Calculated properties

[r²SCAN] amorphous oxide with a metal composition of In:Ga:Zn = 3:1:2, In atom (with a share of the trapped electrons; neighbours O at 2.06, 2.09 and 2.15 Å; nearest metal In at 2.92 Å; 1.46 Å from the defect) at an O vacancy (charge 0; the missing O was bonded to 3 In and 1 Ga; nearest metals In at 1.5 Å, Ga at 1.8 Å, In at 2.3 Å, In at 2.4 Å and Zn at 3.0 Å) (remark: not checked against measurements; a learned potential made the glass; it may ionize in a larger cell; with the core hole its sign may differ): initial-state In 1s binding-energy shift (relative to its element's mean in the defect-free film) = 0.48 eV, initial-state In 1s binding-energy shift (relative to the same atom without the defect) = 0.15 eV
[HSE] β-Ga₂O₃ (C2/m, No. 12), substitutional sulfur on the oxygen site (SO), charge +1, spin 1/2, on the O site with 3 Ga at a mean 1.91 Å, about C1 symmetry, nucleus: O with 4 Ga at 1.89 to 2.12 Å, 2.92 Å from the atom with the most spin (remark: this charge is never the stable one): isotropic ¹⁷O hyperfine coupling a = -11.7 MHz, axial ¹⁷O hyperfine coupling b (A∥ = a + 2b) = -4.56 MHz, quadrupole coupling eQVzz/h of ¹⁷O = -2.10 MHz, field-gradient asymmetry η = 0.39, net spin on the atom (in its Voronoi cell) = 0.026 electrons, net s spin on the atom (in its PAW sphere) = 0.002 electrons
[ωB97M-V/SMD//B3LYP-D4 with no outer waters] aqueous conversion of [Au(C2H7NO)2(H2O)]³⁺ (square planar, singlet, ligand bound by 1 alcohol OH and 2 amine N, protonated at alcohol O and coordinated alcohol O) to [Au(C2H7NO)2(H2O)2]³⁺ (square planar, singlet, ligand bound by 2 amine N, protonated at alcohol O ×2), balanced by liquid water; ligand, in any protonation state: ethanolamine (remark: not checked against measurements): standard Gibbs energy change at 25 °C = 5.8 kJ/mol
[rev-vdW-DF2] (0001) surface of β-Si₃N₄ bearing 6.0 NH₂ and 6.0 NH per square nanometer, band of the antisymmetric N-H stretch of hydrogen-bonded NH2 bonded to Hf and Si (one mode per cell) at the reacting site before the step N-H* + N-HfCl3* → (N)2HfCl2* + HCl (earlier: HfCl4 binds at N-H and loses Cl as HCl), 1.5 nm² cell: mean length of the stretching bonds = 1.029 Å
[HSE06 + transition-state theory with r2SCAN prefactors] H_i in a-In-Hf-Zn-O (In:Hf:Zn = 3:1:2), 145-atom sample no. 3 (remark: a learned potential made the glass; the activation energy is too high, to judge by measurements on In-Ga-Zn oxides): activation energy of the defect's diffusivity (charge +1, 100 to 400 °C) = 1.25 eV, log10 of the diffusivity's Arrhenius prefactor in cm²/s (charge +1, 100 to 400 °C) = -1.6
[RPBE//rev-vdW-DF2] Br-precovered Mo(321) (6.3 Br per nm²) with adsorbed HBr, 1.11 nm² cell (remark: the same calculation in rev-vdW-DF2 missed its lab check on clean surfaces; it binds differently on the clean surface): change in adsorption energy from the clean surface (positive if weaker) = 0.26 eV
[HSE] monoclinic ZrO₂, substitutional niobium on the zirconium site neighboring hydrogen at an interstitial site (Nb_Zr–Hᵢ), charge -1, spin 1/2, about C1 symmetry, nucleus: Zr with 7 O at 2.07 to 2.27 Å, 3.53 Å from the atom with the most spin (remark: hardly checked against measurements for such a metal; the isotropic part lacks core polarization): axial ⁹¹Zr hyperfine coupling b (A∥ = a + 2b) = 0.23 MHz
[HSE] cubic BAs (F4̄3m, No. 216), diffusion of interstitial tantalum, path: the lowest for long-range travel, charge 0 (remark: not checked against measurements): migration barrier = 3.23 eV
[PBEsol on HSE06 geometries] monoclinic HfO₂, substitutional tin on the hafnium site neighboring nitrogen at an interstitial site (Sn_Hf–Nᵢ), charge +2, spin 1/2, about C1 symmetry, nucleus: Sn with 6 O at 2.03 to 2.29 Å, part of the defect, 3.3 Å from the atom with the most spin (remark: the isotropic part lacks core polarization): isotropic ¹¹⁹Sn hyperfine coupling a = -158 MHz, axial ¹¹⁹Sn hyperfine coupling b (A∥ = a + 2b) = -6.63 MHz
[HSE06 at r2SCAN's lattice] wurtzite AlN (P63mc), C on N's site next to Li on Al's site, charge -2, C3v symmetry, local vibrational mode: the only one, mostly of atoms other than the defect's C and Li, in a phonon gap (remark: its lab check passed, but had no case like this): harmonic wavenumber = 593 cm-1
[r²SCAN] cubic indium aluminum phosphide (InAl₃P₄) (P4̄3m, No. 215), manganese at an interstitial site (Mnᵢ), an ordered alloy (remark: a lower state may be missing): unpaired electrons (charge +2) = 5, unpaired electrons (charge +1) = 4, unpaired electrons (charge 0) = 3, local moment on the Mn atom (charge +2, in its PAW sphere) = 3.93 μB, local moment on the Mn atom (charge +1, in its PAW sphere) = 3.61 μB, local moment on the Mn atom (charge 0, in its PAW sphere) = 3.09 μB
[optB86b-vdW] 6-layer stack of InSe in AbbA BccB CaaC AbbA BccB CaaC stacking, sites lettered from the bottom, anions in capitals (remark: not checked against measurements; sensitive to the choice of valence shells): interlayer binding energy (per interface) = 18.84 meV/Å²
[PBE0-D3(BJ)/SMD//B3LYP-D4] SiH(SiH₃)₂-H + H₂O₂ reaction (aqueous Si-H oxidation, cluster model of Si), 1 further explicit water, etchant at 1 mol/L, multistep oxidation (remark: this method missed its lab check): Gibbs energy of the reactant complex relative to the separated reactants (25 °C) = 29.5 kJ/mol, Gibbs energy of the first transition state relative to the separated reactants (Si-O forms, 25 °C) = 143.1 kJ/mol, Gibbs energy of the intermediate relative to the separated reactants (adduct, 25 °C) = 135.4 kJ/mol, Gibbs energy of the second transition state relative to the separated reactants (H-O forms, Si-H breaks and O-O breaks, 25 °C) = 145.7 kJ/mol, Gibbs energy of the product complex relative to the separated reactants (25 °C) = -385.6 kJ/mol
[a mean-field microkinetic model on r2SCAN+rVV10//rev-vdW-DF2 (worse than guessing on published processes)] thermal ALD of Mo2N on Mo/N-terminated β-Mo2N(001) from MoF5, then H2, then NH3, doses: 10 Pa for 2 s then 100 Pa for 10 s then 100 Pa for 10 s, with 5 s purges (remark: this model missed its lab check; the model lacks some of a nitride's states, so a lack of growth may be false; growth from the precursor alone may be false; saturation is unsure, as dense layers rebuild the surface; no growth of Mo2N; that may be false, as this functional puts deposition too far uphill; the outcome rests on a by-product's vapour pressure, which is very unsure): net Mo growth per cycle (300 °C) = 0.043 atoms/nm², net N growth per cycle (300 °C) = 0.043 atoms/nm²
[RPBE] Si dangling bond with two Si and one O back bonds near the Si(001)/HfO₂ interface, 0.6 Å into the Si from interface 2, the lower (001) face of Si against HfO2, total charge 0, reaction: Si• + HCl → Si-Cl + H (remark: one path at one site in one model; not checked against measurements): reaction energy from separated reactants to separated products = 1.11 eV
[HSE] Ge, substitutional molybdenum impurity (MoGe), in its lowest form at each charge (remark: the spin is unsure): relaxation volume (charge -1, Fermi level at the valence band top) = 4.1 Å³, relaxation volume (charge -1, Fermi level at the conduction band bottom) = -4.0 Å³, slope of the formation energy with tensile biaxial strain in the (001) plane (charge -1, Fermi level at the valence band top, minimum over orientations) = -32 meV/%, slope of the formation energy with tensile biaxial strain in the (001) plane (charge -1, Fermi level at the valence band top, maximum over orientations) = -9 meV/%, slope of the formation energy with tensile strain under uniaxial stress along [110] (charge -1, Fermi level at the valence band top, minimum over orientations) = -16 meV/%, slope of the formation energy with tensile strain under uniaxial stress along [110] (charge -1, Fermi level at the valence band top, maximum over orientations) = -4 meV/%
[r²SCAN] HfZrO4 (Pc), Y on Hf's site next to Y on Zr's site, polar orthorhombic phase, Hf and Zr in alternate (001) planes, charge 0: Bader charge of O (one atom 1.2 Å from the defect's centre) = -1.34 e, Bader charge of O (one atom 1.8 Å from the defect's centre) = -1.35 e, Bader charge of O (one atom 2.4 Å from the defect's centre) = -1.33 e, Bader charge of O (mean over 2 atoms 2.8 Å from the defect's centre) = -1.35 e, Bader charge of O (one atom 2.9 Å from the defect's centre) = -1.33 e, Bader charge of O (one atom 3.0 Å from the defect's centre) = -1.36 e
[r²SCAN] amorphous In-Ga-Zn oxide (In:Ga:Zn = 3:1:1), In atom (neighbours O at 2.11, 2.16, 2.17, 2.17, 2.22 and 2.35 Å; nearest metal Zn at 2.95 Å; 3.39 Å from the defect) at an O vacancy with one H 2.4 Å away (charge 0; as H on metal; the missing O was bonded to 3 In and 1 Ga; the metals nearest to the vacant site are Ga at 1.6 Å, In at 2.3 Å, In at 2.5 Å, In at 3.6 Å and Ga at 3.8 Å) (remark: a learned potential made the glass; it may ionize in a larger cell; this form is never the stable one in HSE06): net s spin on the atom (in its PAW sphere) = 0.004 electrons, net p spin on the atom (in its PAW sphere) = 0.004 electrons, net d spin on the atom (in its PAW sphere) = 0.002 electrons
[rev-vdW-DF2] the reaction SiH3N(CH3)2* → N(CH3)2* + SiH3* on Co/Si-terminated CoSi(100) precovered with 1.9 (Cp) per nm², 1.56 nm² cell (remark: this method missed its lab check on clean surfaces' barriers): energy of the transition state relative to the gas-phase reactant = -0.76 eV
[rev-vdW-DF2] step N₂H₄* → NH₂NH* + H* on TMM-precovered Ru(0001) (2.0 TMM/nm²), 1.02 nm² cell, tmm: trimethylenemethane (remark: not checked against measurements): reaction energy (each species adsorbed separately) = -0.91 eV
[r2SCAN ΔSCF] amorphous indium zinc oxide with an atomic In:Zn ratio of 1:5, In atom (neighbours O at 2.03, 2.05, 2.05 and 2.10 Å; nearest metal Zn at 2.95 Å), defect-free, quenched sample 6 (remark: not checked against measurements; a learned potential made the glass): core-level In 3d binding-energy shift (relative to its element's mean in the defect-free film) = 0.36 eV
[HSE] diamond cubic Si (Fd-3m), Se on Si's site next to a vacancy of Si, in its lowest form at each charge: lowest principal value of the elastic dipole (positive if it expands the crystal) (charge -1, Fermi level at the valence band top) = -17.0 eV, middle principal value of the elastic dipole (positive if it expands the crystal) (charge -1, Fermi level at the valence band top) = -6.1 eV, highest principal value of the elastic dipole (positive if it expands the crystal) (charge -1, Fermi level at the valence band top) = -4.6 eV
[HISS] threefold-coordinated Si with two Si and one O neighbours and a dangling bond, near the SiO₂/Si(001) interface (model 3), 0.7 Å into the Si from interface 2, total charge 0, reaction: Si-H + HF → Si-F + H2 (remark: one path at one site in one model; an end point may not be fully relaxed; the products have a lower arrangement; not checked against measurements): energy of the final state relative to the neutral passivated site alone and HF in the gas = -0.01 eV
[GGA-PBEsol] α-cristobalite SiO₂(101) with a single-silanol density of 4.9 nm⁻², band of the symmetric N-C stretch of CH3 bonded to N (3 modes per cell) at the reacting site after the step Zn-O-H* + Hf(NMe2)4 → Zn-O-Hf(NMe2)3* + HNMe2 (earlier: ZnMe2 binds at O-H and loses Me as CH4, then H2O replaces the grafted group's Me with OH, releasing CH4), 1.6 nm² cell (remark: not checked against measurements; the product may have lower forms; rough, from few k-points): infrared intensity (per cell, summed over both in-plane directions) = 280 km/mol